DFT results

Task: estimate the LDA result for GaMgTi2 [No. 119].
Answer: electronic DOS in a window of about ±0.2 eV centered on the Fermi energy 1.152 states/eV per atom and ⟨vF⟩ 2.078 10⁵ m/s

Q: What does r²SCAN give for FeSn5 [No. 140]?
A: The theoretical band gap is 0.00 eV.